Computed values

Q: What does r2SCAN+rVV10 give for Ta$_{4}$AlTe$_{8}$ in F$\bar{4}$3m, No. 216?
A: The E$_{form}$ is -0.43 eV per atom.

Q: What does r2SCAN+U give for CrCo$_{2}$O$_{5}$ in C2/c, No. 15?
A: The E$_{form}$ is -1.46 eV per atom.

Task: estimate the r2SCAN+U result for Ce$_{2}$Na$_{4}$Br$_{9}$ in P$\bar{3}$c1, No. 165.
Answer: E$_{form}$ -1.96 eV per atom

Q: What does DFT (r2SCAN) give for AuAgSrBa in Amm2, No. 38?
A: The E$_{form}$ is -0.53 eV per atom.

Task: estimate the DFT (r2SCAN) result for Nb$_{3}$HfMg$_{2}$N$_{6}$ in C2/m, No. 12.
Answer: E$_{form}$ -1.39 eV per atom

Q: What does r2SCAN+U give for NpTlLiCl$_{6}$ in P$\bar{3}$1c, No. 163?
A: The E$_{form}$ is -1.91 eV per atom.

Q: What does DFT (r2SCAN) give for Ag$_{11}$Sb$_{3}$ in Amm2, No. 38?
A: The E$_{form}$ is 0.04 eV per atom.

Q: What does r2SCAN+U+rVV10 give for MoAg$_{3}$I$_{2}$Br$_{6}$ in C2/m, No. 12?
A: The E$_{form}$ is -0.46 eV per atom.

Task: estimate the r2SCAN+rVV10 result for La$_{5}$SiBi$_{2}$ in Pnma, No. 62.
Answer: E$_{form}$ -0.94 eV per atom

Q: What does DFT (r2SCAN) give for Ga$_{2}$Nb$_{5}$As in I4/mcm, No. 140?
A: The E$_{form}$ is -0.54 eV per atom.

Task: estimate the r2SCAN+rVV10 result for struvite-type TlMgPO$_{4}$·6H$_{2}$O.
Answer: E$_{form}$ -1.47 eV per atom

Q: What does DFT (r2SCAN) give for AgCaSr in Cmcm, No. 63?
A: The E$_{form}$ is -0.14 eV per atom.